compound & case & functional & remark & C 1s binding energy shift vs. C bound to H and 2 C in gaseous hexafluoroacetylacetone [eV] & initial-state part of the C 1s shift (relative to C bonded to H and 2 C in gaseous Hhfac) [eV] & final-state (screening) part of the C 1s shift (relative to C bonded to H and 2 C in gaseous Hhfac) [eV] \\
\hline
SiO₂(101) (α-cristobalite, single SiOH: 4.9 nm⁻²) & C atom (in a molecule with no bond to the surface; bonded to H and 2 C) of intact adsorbed hexafluoroacetylacetone (enol), adsorption density 0.61 nm⁻² & r2SCAN ΔSCF on r2SCAN+rVV10 geometries & not checked against measurements & -0.03 & 0.61 & -0.64 \\